Simulation summary

compound	theory	remark	result
interface of β-Al0.5In0.25Ga1.25O3 with β-Al0.75Ga1.25O3 grown on β-Al0.75Ga1.25O3(001)	a dielectric-dependent hybrid+SOC	this method failed a lab check: barrier for holes	valence band offset ΔEv (positive if lower in β-Al0.75Ga1.25O3) 0.161 eV
interface of InAs0.75P0.25 with In0.625Ga0.375As0.6875Sb0.3125 grown on InAs0.75P0.25(001)	HSE06+SOC	-	valence band offset ΔEv (positive if lower in In0.625Ga0.375As0.6875Sb0.3125) -0.398 eV; calculated bandgap of InAs0.75P0.25 0.544 eV
interface of CdS0.5Te0.5 with InAs0.6875Sb0.3125 grown on CdS0.5Te0.5(110)	HSE06+SOC	a layer has next to no gap	valence band offset ΔEv (positive if lower in InAs0.6875Sb0.3125) -0.781 eV; calculated bandgap of CdS0.5Te0.5 1.338 eV; calculated bandgap of InAs0.6875Sb0.3125 0.016 eV
AlN/Al0.5Ga0.5N on Al0.5Ga0.5N(10−10)	HSE06+SOC	this method failed a lab check: barrier for holes	valence band offset ΔEv (positive if lower in Al0.5Ga0.5N) -0.479 eV
interface of In0.4375Ga0.5625As0.9375Sb0.0625 with Hg0.0625Cd0.9375S0.8125Se0.0625Te0.125 grown on InP(110)	HSE06+SOC	-	valence band offset ΔEv (positive if lower in Hg0.0625Cd0.9375S0.8125Se0.0625Te0.125) 0.937 eV; calculated bandgap of In0.4375Ga0.5625As0.9375Sb0.0625 0.529 eV; calculated bandgap of Hg0.0625Cd0.9375S0.8125Se0.0625Te0.125 1.522 eV
interface of Al0.8125Ga0.1875As with Ge grown on Ge(110)	HSE06+SOC	-	valence band offset ΔEv (positive if lower in Ge) -1.131 eV; calculated bandgap of Al0.8125Ga0.1875As 1.959 eV; calculated bandgap of Ge 0.716 eV
interface of β-Al0.25Ga1.75O3 with β-Al1.5In0.5O3 grown on β-Al0.25Ga1.75O3(010)	a dielectric-dependent hybrid+SOC	this method failed a lab check: barrier for holes	valence band offset ΔEv (positive if lower in β-Al1.5In0.5O3) 0.255 eV
β-Al1.5In0.5O3/β-Ga2O3 on β-Al1.5In0.5O3(001)	a dielectric-dependent hybrid+SOC	this method failed a lab check: barrier for holes	valence band offset ΔEv (positive if lower in β-Ga2O3) -0.256 eV
GaSb/In0.8125Ga0.1875P0.3125Sb0.6875 on GaSb(001)	HSE06+SOC	-	valence band offset ΔEv (positive if lower in In0.8125Ga0.1875P0.3125Sb0.6875) 0.046 eV; calculated bandgap of GaSb 0.589 eV
GaAs/ZnSe0.75Te0.25 on GaAs(110)	HSE06+SOC	-	valence band offset ΔEv (positive if lower in ZnSe0.75Te0.25) 0.480 eV; calculated bandgap of GaAs 1.304 eV; calculated bandgap of ZnSe0.75Te0.25 1.953 eV
interface of Na0.5Ag0.5TaO3 with Ca0.5Pb0.5SnO3 grown on NdScO3(001)	a dielectric-dependent hybrid+SOC	-	valence band offset ΔEv (positive if lower in Ca0.5Pb0.5SnO3) -0.296 eV; calculated bandgap of Na0.5Ag0.5TaO3 3.508 eV; calculated bandgap of Ca0.5Pb0.5SnO3 3.332 eV
interface of La0.5Y0.5LuO3 with LaSc0.75In0.25O3 grown on LaSc0.75In0.25O3(001)	a dielectric-dependent hybrid+SOC	-	valence band offset ΔEv (positive if lower in LaSc0.75In0.25O3) 0.415 eV; calculated bandgap of La0.5Y0.5LuO3 6.440 eV; calculated bandgap of LaSc0.75In0.25O3 6.370 eV
interface of LaScO3 with KNbO3 grown on NdScO3(001)	a dielectric-dependent hybrid+SOC	-	valence band offset ΔEv (positive if lower in KNbO3) -0.172 eV; calculated bandgap of LaScO3 6.184 eV; calculated bandgap of KNbO3 2.856 eV
interface of NaTa0.25Sb0.75O3 with K0.5Ag0.5TaO3 grown on NaTa0.25Sb0.75O3(001)	a dielectric-dependent hybrid+SOC	-	valence band offset ΔEv (positive if lower in K0.5Ag0.5TaO3) -1.302 eV; calculated bandgap of NaTa0.25Sb0.75O3 4.698 eV; calculated bandgap of K0.5Ag0.5TaO3 3.259 eV
interface of PbSn0.75Ti0.25O3 with SrHfO3 grown on Ba0.5Pb0.5SnO3(001)	a dielectric-dependent hybrid+SOC	-	valence band offset ΔEv (positive if lower in SrHfO3) 1.071 eV; calculated bandgap of PbSn0.75Ti0.25O3 3.370 eV; calculated bandgap of SrHfO3 6.434 eV
Si0.125Ge0.875/Al0.375Ga0.625As0.5625P0.4375 on Ge(110)	HSE06+SOC	-	valence band offset ΔEv (positive if lower in Al0.375Ga0.625As0.5625P0.4375) 0.891 eV; calculated bandgap of Si0.125Ge0.875 0.767 eV; calculated bandgap of Al0.375Ga0.625As0.5625P0.4375 1.966 eV